Calculated properties

* (110)-oriented triclinic nickel(II) metavanadate surface: r²SCAN+U+rVV10 E_surf 0.8 J/m^2
* Ba2Ir3O8 [C2/m]: r²SCAN volume per atom 15 A^3/atom
* yttrium iridate [Fd-3m]: r²SCAN volume per atom 12 A^3/atom
* Cu2ZnGeTe4 [I-4]: HSE06+D3 calculated minimum direct band gap 0.96 eV, calculated band gap including spin-orbit coupling 0.50 eV, density ρ 6.18 g/cm³, energy above the convex hull of competing phases -5 meV/atom [experiment: Cu2ZnGeTe4 (stannite, I-42m): density = 6.067 g/cm³ (300 K, X-ray)]